Within SevenNet-l3i5 (machine-learned potential), Ge substituting for As in CdZnAs4 [F222] (1 in 16) is found to have a ΔE<sub>sub</sub> of 0.40 eV.
The In<sub>Ge</sub> defect in TiGeO<sub>4</sub> [Cmmm] (1/4 substitution) was studied in DFT (r2SCAN), where its ΔE<sub>sub</sub> equals 2.23 eV.
Within DFT (r2SCAN), the In<sub>Zn</sub> defect (site 3 of 4) in Zn<sub>2</sub>MgS<sub>3</sub> [R3m] (1/16 substitution) is found to have a ΔE<sub>sub</sub> of 1.93 eV.
The Si<sub>Al</sub> defect (next to 4 As) in Al<sub>2</sub>Ga<sub>2</sub>SbAs<sub>3</sub> [C2] (1/12 substitution) was studied in DFT (r2SCAN) (remark: doubtful: it includes the strain energy of another functional's geometry), where its ΔE<sub>sub</sub> equals 2.27 eV.
Within PET-OMat-S (machine-learned potential), the Zn<sub>In</sub> defect (next to 1 As and 3 P) in In<sub>6</sub>P<sub>5</sub>As [C222] (1/12 substitution) is found to have a ΔE<sub>sub</sub> of 0.37 eV.
The Co<sub>Mn</sub> defect in MnLiPO<sub>4</sub> [I-4] (1/5 substitution) was studied in vdW-DF-cx (remark: doubtful: it includes the strain energy of another functional's geometry), where its ΔE<sub>sub</sub> equals 1.71 eV.
Within r2SCAN+rVV10, the Mo<sub>W</sub> defect in WNbSe<sub>4</sub> [P-6m2] (1/4 substitution) is found to have a ΔE<sub>sub</sub> of -0.45 eV.
Within WC, the Si<sub>As</sub> defect (site 3 of 3) in In<sub>6</sub>PAs<sub>5</sub> [P2] (1/10 substitution) (remark: doubtful: it includes the strain energy of another functional's geometry) is found to have a ΔE<sub>sub</sub> of 1.42 eV.
Within DFT-PBEsol, the Cl<sub>O</sub> defect (next to 1 Si and 2 Sn) in ordered Sn<sub>0.75</sub>Si<sub>0.25</sub>O<sub>2</sub> [Cmmm] (1/16 substitution) is found to have a ΔE<sub>sub</sub> of 3.93 eV.
The Pb<sub>Li</sub> defect in ilmenite NbLiO<sub>3</sub> (1/8 substitution) was studied in DFT-PBE, where its ΔE<sub>sub</sub> equals 3.98 eV.
Within MACE-MPA-0+D3(BJ) (machine-learned potential), Ge substituting for As in Al2PAs [R3m] (1 in 7) is found to have a ΔE<sub>sub</sub> of 1.60 eV.
The P<sub>Se</sub> defect in MoSSe [P-6m2] (1/8 substitution) was studied in PET-OMat-S+D3(BJ) (machine-learned potential), where its ΔE<sub>sub</sub> equals 0.98 eV.
Within PET-OMat-S (machine-learned potential), In substituting for Zn in C15 ZrZn2 [Fd-3m] (1 in 16) is found to have a ΔE<sub>sub</sub> of 0.15 eV.
The Cu<sub>Ni</sub> defect in Ni<sub>2</sub>CoRuSi<sub>8</sub> [Cmmm] (1/4 substitution) was studied in DFT (r2SCAN) (remark: doubtful: it includes the strain energy of another functional's geometry), where its ΔE<sub>sub</sub> equals 1.53 eV.
Within PET-OMat-S (machine-learned potential), the Na<sub>K</sub> defect in rhombohedral perovskite NbKO<sub>3</sub> (1/7 substitution) is found to have a ΔE<sub>sub</sub> of 0.22 eV.
The Lu<sub>Y</sub> defect in a sheet of YCI (1/8 substitution) was studied in RPBE (remark: doubtful: it includes the strain energy of another functional's geometry), where its ΔE<sub>sub</sub> equals 0.24 eV.
The Ti<sub>Hf</sub> defect in ordered Hf<sub>0.5</sub>Zr<sub>0.5</sub>C [R-3m] (1/7 substitution) was studied in DFT-PBE, where its ΔE<sub>sub</sub> equals 0.64 eV.
Within DFT-PBEsol, the Bi<sub>Hg</sub> defect (site 1 of 2) in Hg<sub>2</sub>CdSe<sub>3</sub> [P3m1] (1/8 substitution) (remark: doubtful) is found to have a ΔE<sub>sub</sub> of 0.79 eV.
A substitutional yttrium impurity at the lanthanum site in rhombohedral LaRbS2 [R-3m, No. 166] (site fraction 1/7) was studied in rev-vdW-DF2 (remark: doubtful: it includes the strain energy of another functional's geometry), where its ΔE<sub>sub</sub> equals 0.01 eV.
Within DFT-PBE, V substituting for Ta in TaSiC2 [P63mc] (1 in 8) is found to have a ΔE<sub>sub</sub> of -0.09 eV.
Within DFT-PBE, the Sb<sub>Ge</sub> defect in WGeSi [C2/m] (1/12 substitution) (remark: doubtful: it includes the strain energy of another functional's geometry) is found to have a ΔE<sub>sub</sub> of 1.67 eV.
The As<sub>P</sub> defect (next to 2 Al and 2 Ga) in Al<sub>2</sub>GaP<sub>3</sub> [Imm2] (1/15 substitution) was studied in DFT-PBEsol, where its ΔE<sub>sub</sub> equals 0.26 eV.
The Sn<sub>Si</sub> defect in ordered Ge<sub>1.5</sub>Si<sub>1.5</sub>N<sub>4</sub> [P31c] (1/6 substitution) was studied in PET-OMat-S (machine-learned potential), where its ΔE<sub>sub</sub> equals 3.92 eV.
Within DFT-PBEsol, the Zn<sub>Cu</sub> defect in cuprite Cu<sub>2</sub>O (1/16 substitution) is found to have a ΔE<sub>sub</sub> of 0.11 eV.
Within PET-MAD-S 1.6 (machine-learned potential), the Zn<sub>Pd</sub> defect in L11 PtPd [R-3m] (1/16 substitution) is found to have a ΔE<sub>sub</sub> of -1.62 eV.
Within PET-OMat-S (machine-learned potential), the Ge<sub>As</sub> defect (next to 2 Al and 2 Ga) in ordered Al<sub>0.5</sub>Ga<sub>0.5</sub>As [I-4m2] (1/16 substitution) is found to have a ΔE<sub>sub</sub> of 1.26 eV.
Within optB88-vdW, the Cl<sub>S</sub> defect in WSSe [P-3m1] (1/8 substitution) (remark: doubtful: it includes the strain energy of another functional's geometry) is found to have a ΔE<sub>sub</sub> of 1.45 eV.
Within r2SCAN+D3(BJ)-ATM, the O<sub>N</sub> defect (site 2 of 4) in ordered Mo<sub>0.5</sub>W<sub>0.5</sub>N [P3m1] (1/16 substitution) is found to have a ΔE<sub>sub</sub> of -0.24 eV.
Within PET-MAD-S 1.6 (machine-learned potential), the Zr<sub>Sc</sub> defect (site 3 of 3) in GaInSc<sub>3</sub>N<sub>5</sub> [Cm] (1/9 substitution) is found to have a ΔE<sub>sub</sub> of 0.13 eV.
Within DFT-PBEsol, the I<sub>Se</sub> defect in VTl<sub>3</sub>Se<sub>4</sub> [I-43m] (1/16 substitution) is found to have a ΔE<sub>sub</sub> of 0.39 eV.
Within DFT-PBEsol, the Bi<sub>Ge</sub> defect (next to 3 Ge and 1 Si) in ordered Si<sub>0.5</sub>Ge<sub>0.5</sub> [P2<sub>1</sub>/m] (+2% equibiaxial strain in (001) ∥ cubic {110}, replacing 1 in every 16) is found to have a ΔE<sub>sub</sub> of 1.23 eV.
Ge substituting for In in InGaAlP3 [P3m1] (1 in 4) was studied in PET-OMat-S (machine-learned potential), where its ΔE<sub>sub</sub> equals 0.49 eV.